Simulation summary

DFT-PBE run on AuGa, (001)-oriented film, about 13 Å thick, with Zn for the outermost Ga finished: work function = 4.22 eV
r²SCAN+D3(BJ) run on BaCdSbF in P4/nmm, (100) surface, 9.3 Å film finished: computed smallest direct gap = 1.081 eV
DFT-PBEsol run on ordered In0.5Ga0.5N in P3m1, No. 156, (11-20) face, 10.1 Å film finished: mean distance to the nearest neighbour = 1.959 Å, distance between the film's outermost nuclei = 8.770 Å, shortest distance between two atoms = 1.849 Å
AM05 run on Mo3Se2S4, freestanding sheet finished: electron affinity = 4.06 eV
DFT-PBE run on TaAlB4 in Pmmm, No. 47, neutral v_B (site 2 of 2), 24-atom cell finished: mean outward shift of the defect site's first shell of neighbours = 0.054 Å, largest shift of a host atom = 0.160 Å
PET-OMat-S (machine-learned potential) run on LiZrTa in P6_3/mmc, No. 194, (10-10) face, 4.1 Å film finished: surface energy = 1.32 J/m²
r²SCAN+D3(BJ) run on ScAl3O6 in Cm, neutral O vacancy (next to 3 Al and 1 Sc), 30-atom cell, from the pure elements (remark: doubtful: it includes the strain energy of another functional's geometry) finished: defect formation energy = 7.18 eV
DFT (LDA) run on Mg2PtSi in P6_3/mmc, No. 194, (10-10) face, 11.0 Å film finished: mean distance to the nearest neighbour = 2.541 Å, distance between the film's outermost nuclei = 9.785 Å, shortest distance between two atoms = 2.294 Å